Compound, Symmetry, Case, Method, Remark, Surface energy [J/m²]
MnSe2 (manganese diselenide), "Pa-3, no. 205", "(001) surface plane, 5.8 Å slab", LDA, not the ground state; doubtful: it includes the strain energy of another functional's geometry, 0.8
NaCl-type baria, -, "(001) surface plane, 5.5 Å slab", r²SCAN, -, 0.3
C40 TaSi2, P6222, "(0001) surface, 6.5 Å film", GGA-PBE, doubtful: it includes the strain energy of another functional's geometry, 2.4
WMo4, Fmmm, "(010) surface, 6.7 Å film", GGA-PBE, doubtful: it includes the strain energy of another functional's geometry, 3.0
GeAlAsSe, "P4/mmm, no. 123", "(110) surface plane, 5.5 Å slab", GGA-PBE, -, 0.2
chalcopyrite zinc germanium diphosphide, "I-42d, no. 122", "(110) surface plane, 7.8 Å slab", PBE+D3(BJ), doubtful: it includes the strain energy of another functional's geometry, 1.0
orthorhombic PtSi, Pnma, "(001) surface, 12.0 Å film", GGA-PBE, -, 1.4
CsGeBr2Cl, "Cm, no. 8", "(010) surface plane, 16.0 Å slab", GGA-PBE, -, 0.1
scheelite-type ZnCaF4, -, "(001) surface plane, 5.6 Å slab", PET-MAD-S 1.6 (machine-learned potential), -, 0.6
BaCo2As2, I4/mmm, "(101) surface, 11.0 Å film", r2SCAN+rVV10, doubtful: it includes the strain energy of another functional's geometry, 1.1
PbGe, "F-43m, no. 216", "(110) surface plane, 11.4 Å slab", PET-OMat-S (machine-learned potential), -, 0.5
HfTi2CN2, "I4/mmm, no. 139", "(110) surface plane, 4.4 Å slab", PET-MAD-S 1.6 (machine-learned potential), -, 1.7
eta-Sn4Au, "Ccce, no. 68", "(001) surface plane, 9.8 Å slab", GGA-PBE, -, 0.4
ZnCdTe2, "P3m1, no. 156", "(11-20) surface plane, 13.3 Å slab", PET-OMAD-S (machine-learned potential), -, 0.2
W2C, Pbcn, "(001) surface, 10.4 Å film", GGA-PBEsol, -, 3.8
HgCdSeTe, "P3m1, no. 156", "(11-20) surface plane, 9.1 Å slab", r2SCAN+rVV10, doubtful: it includes the strain energy of another functional's geometry, 0.3